An H atom (of a hydroxyl; nearest O at 0.997 and 1.67 Å; its O has In at 2.27 Å (which has 5 O), In at 2.31 Å (6 O), In at 2.31 Å (5 O)) at interstitial H (charge -1; as a hydroxyl; nearest metals In at 2.6 Å, In at 2.6 Å, Ga at 2.7 Å, Ga at 2.8 Å and In at 2.8 Å) in amorphous InGaZnO4 of low density (5.24 g/cm³) was studied in LAK on r²SCAN geometries (remark: such values missed their lab check, which had only other elements; a learned potential made the glass; metals trap two of the electrons, and in HSE06 such forms are almost never as stable as charge +1), where its ²H quadrupolar coupling constant (C_Q) equals 0.198 MHz and its electric field gradient asymmetry parameter equals 0.03.

Within LAK on r²SCAN geometries, an H atom (neighbours Ga at 1.65 Å (which has 3 O), Zn at 1.74 Å (3 O); nearest O at 2.67 and 2.72 Å) at an O vacancy holding one H (charge -1; as H on metal; the missing O was bonded to 1 Ga and 2 Zn; nearest metals Ga at 1.9 Å, Zn at 2.0 Å, Zn at 2.5 Å, Zn at 3.5 Å and Zn at 3.6 Å) in a-InGaZnO (In:Ga:Zn = 1:1:4) (remark: such values missed their lab check, which had only other elements; a learned potential made the glass; metals trap two of the electrons, and in HSE06 such forms are almost never as stable as charge +1; includes a lasting rearrangement of the glass) is found to have a ²H quadrupolar coupling constant (C_Q) of 0.062 MHz and an electric field gradient asymmetry parameter of 0.52.

Within LAK on r²SCAN geometries, an H atom (neighbours Ga at 1.59 Å (which has 3 O), In at 2.03 Å (4 O); nearest O at 2.55 and 2.80 Å) at an O vacancy holding one H (charge +1; as H on metal; the missing O was bonded to 1 In, 1 Ga and 2 Zn; nearest metals Ga at 1.7 Å, In at 2.2 Å, Zn at 2.9 Å, Zn at 3.0 Å and Zn at 3.0 Å) in a-InGaZnO (In:Ga:Zn = 3:1:2) (remark: such values missed their lab check, which had only other elements; a learned potential made the glass; includes a lasting rearrangement of the glass) is found to have a ²H quadrupolar coupling constant (C_Q) of 0.072 MHz and an electric field gradient asymmetry parameter of 0.40.

An H atom (neighbours Ga at 1.57 Å (which has 3 O), In at 2.38 Å (5 O); nearest O at 2.50 and 2.77 Å) at an O vacancy holding two H (charge +2; as one H on metal and a hydroxyl; the missing O was bonded to 3 In and 1 Ga; nearest metals Ga at 1.8 Å, In at 2.3 Å, In at 2.5 Å, In at 2.5 Å and Ga at 3.6 Å) in amorphous In-Ga-Zn oxide (In:Ga:Zn = 2:1:2) was studied in HSE06 on r²SCAN geometries (remark: such values missed their lab check, which had only other elements; a learned potential made the glass), where its ²H quadrupolar coupling constant (C_Q) equals 0.073 MHz and its electric field gradient asymmetry parameter equals 0.04.

An H atom (neighbours Zn at 1.64 Å (which has 3 O), In at 2.02 Å (5 O), In at 2.43 Å (3 O); nearest O at 2.72 and 2.74 Å) at an O vacancy holding one H (charge -1; as H on metal; the missing O was bonded to 3 In and 1 Zn; nearest metals In at 1.9 Å, Zn at 2.3 Å, In at 2.3 Å, In at 2.5 Å and In at 3.7 Å) in a-InGaZnO (In:Ga:Zn = 5:1:3) was studied in r²SCAN (remark: such values missed their lab check, which had only other elements; a learned potential made the glass; it may ionize in a larger cell; metals trap two of the electrons, and in HSE06 such forms are almost never as stable as charge +1), where its ²H quadrupolar coupling constant (C_Q) equals 0.040 MHz and its electric field gradient asymmetry parameter equals 0.87.

Within LAK on r²SCAN geometries, an H atom (neighbours In at 1.96 Å (which has 5 O), In at 2.03 Å (5 O); nearest O at 2.72 and 2.75 Å) at interstitial H (charge -1; as H on metal; nearest metals In at 2.0 Å, In at 2.0 Å, In at 2.8 Å, In at 2.9 Å and In at 3.0 Å) in a-InGaZnO (In:Ga:Zn = 3:1:1) (remark: such values missed their lab check, which had only other elements; a learned potential made the glass; usually not the lowest form at this charge; includes a lasting rearrangement of the glass) is found to have a ²H quadrupolar coupling constant (C_Q) of 0.049 MHz and an electric field gradient asymmetry parameter of 0.12.

An H atom (neighbours Ga at 1.64 Å (which has 4 O), Ga at 1.85 Å (4 O); nearest O at 2.54 and 2.62 Å) at an O vacancy holding one H (charge +1; as H on metal; the missing O was bonded to 3 Ga; nearest metals Ga at 1.8 Å, Ga at 1.8 Å, Ga at 2.6 Å, Ga at 3.1 Å and Ga at 3.4 Å) in amorphous Ga2O3 (a-Ga2O3) was studied in LAK on r²SCAN geometries (remark: such values missed their lab check, which had only other elements; a learned potential made the glass), where its ²H quadrupolar coupling constant (C_Q) equals 0.084 MHz and its electric field gradient asymmetry parameter equals 0.17.

An H atom (of a hydroxyl; nearest O at 0.986 and 1.69 Å; its O has In at 2.24 Å (which has 5 O), In at 2.29 Å (6 O), In at 2.31 Å (5 O)) at an O vacancy holding two H (charge +2; as one H on metal and a hydroxyl; the missing O was bonded to 1 In, 1 Ga and 1 Zn; nearest metals Ga at 1.8 Å, Zn at 2.1 Å, In at 2.1 Å, Ga at 3.0 Å and Zn at 3.6 Å) in amorphous In-Ga-Zn oxide (In:Ga:Zn = 2:1:1) was studied in HSE06 on r²SCAN geometries (remark: such values missed their lab check, which had only other elements; a learned potential made the glass; includes a lasting rearrangement of the glass), where its ²H quadrupolar coupling constant (C_Q) equals 0.224 MHz and its electric field gradient asymmetry parameter equals 0.06.

Within r²SCAN, an H atom (neighbours Ga at 1.59 Å (which has 3 O); nearest O at 2.79 and 2.79 Å) at an O vacancy holding one H (charge -1; as H on metal; the missing O was bonded to 2 In and 1 Ga; nearest metals Ga at 2.0 Å, In at 2.7 Å, In at 3.0 Å, In at 3.1 Å and In at 3.4 Å) in amorphous In-Ga-Zn oxide (In:Ga:Zn = 10:1:1) (remark: such values missed their lab check, which had only other elements; a learned potential made the glass; it may ionize in a larger cell; metals trap two of the electrons, and in HSE06 such forms are almost never as stable as charge +1; includes a lasting rearrangement of the glass) is found to have a ²H quadrupolar coupling constant (C_Q) of 0.068 MHz and an electric field gradient asymmetry parameter of 0.01.

Within r²SCAN, an H atom (neighbours Ga at 1.72 Å (which has 4 O), In at 1.88 Å (5 O); nearest O at 2.46 and 2.47 Å) at interstitial H (charge -1; as H on metal; nearest metals Ga at 1.7 Å, In at 1.9 Å, Zn at 2.7 Å, In at 3.1 Å and Zn at 3.2 Å) in a-InGaZnO (In:Ga:Zn = 1:1:2) (remark: such values missed their lab check, which had only other elements; a learned potential made the glass; usually not the lowest form at this charge) is found to have a ²H quadrupolar coupling constant (C_Q) of 0.077 MHz and an electric field gradient asymmetry parameter of 0.14.

Within HSE06 on r²SCAN geometries, an H atom (neighbours Ga at 1.58 Å (which has 3 O); nearest O at 2.52 and 2.66 Å) at an O vacancy holding one H (charge -1; as H on metal; the missing O was bonded to 1 In, 1 Ga and 2 Zn; nearest metals In at 1.4 Å, In at 2.1 Å, In at 2.1 Å, Zn at 3.0 Å and Ga at 3.4 Å) in amorphous In-Ga-Zn oxide (In:Ga:Zn = 4:2:3) (remark: such values missed their lab check, which had only other elements; a learned potential made the glass; metals trap two of the electrons, and in HSE06 such forms are almost never as stable as charge +1) is found to have a ²H quadrupolar coupling constant (C_Q) of 0.067 MHz and an electric field gradient asymmetry parameter of 0.07.

Within LAK on r²SCAN geometries, an H atom (neighbours Ga at 1.58 Å (which has 4 O); nearest O at 2.69 and 2.77 Å) at an O vacancy holding one H (charge +1; as H on metal; the missing O was bonded to 1 In and 2 Ga; nearest metals Ga at 1.9 Å, In at 2.5 Å, Ga at 2.9 Å, Ga at 2.9 Å and Ga at 3.3 Å) in a-InGaZnO (In:Ga:Zn = 1:4:1) (remark: such values missed their lab check, which had only other elements; a learned potential made the glass) is found to have a ²H quadrupolar coupling constant (C_Q) of 0.076 MHz and an electric field gradient asymmetry parameter of 0.07.

Within HSE06 on r²SCAN geometries, an H atom (of a hydroxyl; nearest O at 0.965 and 2.64 Å; its O has Ga at 1.89 Å (which has 4 O), Zn at 2.06 Å (4 O)) at interstitial H (charge +1; as a hydroxyl; nearest metals Ga at 2.4 Å, Zn at 2.6 Å, Zn at 2.7 Å, Zn at 2.8 Å and Ga at 3.2 Å) in a-InGaZnO (In:Ga:Zn = 1:3:6) (remark: such values missed their lab check, which had only other elements; a learned potential made the glass) is found to have a ²H quadrupolar coupling constant (C_Q) of 0.308 MHz and an electric field gradient asymmetry parameter of 0.07.

Within LAK on r²SCAN geometries, an H atom (neighbours Zn at 1.63 Å (which has 3 O), Zn at 1.78 Å (2 O); nearest O at 2.78 and 2.92 Å) at an O vacancy holding one H (charge -1; as H on metal; the missing O was bonded to 4 Zn; nearest metals Zn at 1.8 Å, Zn at 1.9 Å, Zn at 2.2 Å, Zn at 2.8 Å and Zn at 3.4 Å) in amorphous In-Zn-O with In:Zn = 1:5 (remark: such values missed their lab check, which had only other elements; a learned potential made the glass; it may ionize in a larger cell; metals trap two of the electrons, and in HSE06 such forms are almost never as stable as charge +1) is found to have a ²H quadrupolar coupling constant (C_Q) of 0.068 MHz and an electric field gradient asymmetry parameter of 0.26.